Simulation summary

MACE-MPA-0 (machine-learned potential) predicts that Ag₂Cu₃NiSn₂ (Pm, No. 6) has a bulk elastic modulus of 93 GPa.
LDA predicts that Ti₇Ru₃Al₄ (P4mm, No. 99) has a computed band gap of 0.00 eV.
PBEsol gives PbSiS₃ (R3c, No. 161) (+2% uniaxial strain along [0001], other dimensions held) a computed lowest direct bandgap of 1.487 eV.
PBE+D3(BJ) gives ordered HfS₀.₅Se₁.₅ (P3m1, No. 156) (-0.5% biaxial strain in the (0001) plane) (remark: without LO-TO splitting) a highest optical phonon frequency at Γ of 304 cm⁻¹.
PBE gives BAlNP (Pmc2₁, No. 26) an arithmetic mean of the Voigt and Reuss shear moduli of 90.23 GPa, a modulus of elasticity (Hill average) of 227.5 GPa, a VRH Poisson's ratio of 0.261, a longitudinal sound speed in the polycrystalline material of 9.757 km/s and a transverse sound velocity v_t of the polycrystalline aggregate of 5.553 km/s.
SCAN predicts that Li2MnV3O8 (P63mc) (+1.5% shear strain between [1-100] and [0001]) has a net magnetization of 0.57 μ_B/atom.
PET-MAD-S 1.6 (machine-learned potential) gives PbZnSe₂ (R3̄m, No. 166) (at 1 GPa) a volume of 23.3 Å3/atom.
Measurements on unstrained Nb4AlC3 (413 MAX phase, P63/mmc) find a = 3.123, c = 24.109 Å and a density of 7 g/cm³. PBEsol gives Nb4AlC3 (P63/mmc) (-0.75% uniaxial strain along [1-100]) a lattice parameter along the a axis of 3.104 Å, a c of 24.18 Å, a calculated density of 7.124 g/cm³, a ⟨d_NN⟩ of 2.261 Å, a shortest C nearest-neighbour distance of 2.141 Å and a longest C bond length in the first coordination shell of 2.237 Å.
SevenNet-l3i5 (machine-learned potential) predicts that PtPb2 (P31m) has a bulk elastic modulus of 26 GPa.
GFN1-xTB (tight binding) gives GeSi5N8 (Pm) (-1.2% biaxial strain in the (010) plane) a hole effective mass m_h* harmonically averaged over directions of 1.811 m₀, an E_strained − E_unstrained of 4.048 meV/atom and a ⟨σ_∥⟩ (tension positive) of -4.721 GPa.
PBE+D3 predicts that Sn₂GeSi₃N₈ (Pm, No. 6) (-1.2% uniaxial strain along [001]) has a hole effective mass m_h* harmonically averaged over directions of 1.530 m₀.
GFN1-xTB (tight binding) predicts that Zr2Se3S (Cm) (+1% biaxial strain in the (100) plane, other dimensions held) (remark: doubtful: it relaxed to a cell whose proportions differ from the given one's by over 8%) has a computed band gap of 0.11 eV.
As measured, unstrained TaC (B1, Fm-3m) has a shear modulus of 220 GPa (300 K). As measured, unstrained TaC (face-centered cubic, Fm-3m) has a Young's modulus of 537 GPa. PBE gives TaC (Fm-3m) (on the lattice of VC) a D(E) averaged from about 0.2 eV below to about 0.2 eV above E_F of 0.254 states/eV per atom, a mean Fermi speed of 10.98 10⁵ m/s, an arithmetic mean of the Voigt and Reuss shear moduli of 370.6 GPa, a modulus of elasticity (Hill average) of 956.2 GPa, a C11 of 1687 GPa and a C12 of 294.7 GPa.
PBE+U gives H4MnO2BrCl (Cm) a largest on-site spin moment of 4.647 μB.
MACE-MPA-0 (machine-learned potential) gives MoAg (P6̄m2, No. 187) a heat of formation of 0.55 eV per atom.
MACE-MPA-0 (machine-learned potential) predicts that Mg₂ZrSiO₆ (R3, No. 146) (remark: without LO-TO splitting) has a highest optical phonon frequency at Γ of 684 cm⁻¹.
PBE predicts that HfTa2Nb2N5 (R3m) has a volume of 11.0 Å3/atom.
PBE predicts that anti-K2NiF4-type Ca₄As₂O has a volume of 23.1 Å3/atom.
LDA gives SrHfCu10 (P6/mmm) (-0.75% biaxial strain in the (10-10) plane) a volume of 13.4 Å3/atom.
SevenNet-l3i5 (machine-learned potential) gives ordered Ta₀.₅Nb₀.₅N (P321, No. 150) (+1.5% uniaxial strain along [1-100]) an E_strained − E_unstrained of 1.980 meV/atom and a uniaxial stress (tension positive) of 3.670 GPa.
PET-OMAD-S+D3(BJ) (machine-learned potential) predicts that W3MoS6Te2 (Pm) (+1.5% biaxial strain in the (001) plane) has a volume of 18.7 Å3/atom.
PW91+SOC gives purple plague (AuAl₂) a D(E) averaged from about 0.2 eV below to about 0.2 eV above E_F of 0.299 states/eV per atom and a mean Fermi speed of 10.19 10⁵ m/s.
PBE gives a sheet of WO2 a valence band maximum below the vacuum level of 6.45 eV.
LAK predicts that La₂ScNb (Pmm2, No. 25) has a D(E) averaged from about 0.2 eV below to about 0.2 eV above E_F of 1.166 states/eV per atom and a mean Fermi speed of 2.741 10⁵ m/s.